Calculated properties

At the WC level, tetragonal Ge5As3 (space group P4/mmm, #123) (P4/mmm chemical order, 58% hetero-pairs) (remark: doubtful: it includes the strain energy of another functional's geometry) shows an energy relative to the Pm-3m order of 9.001 meV/atom.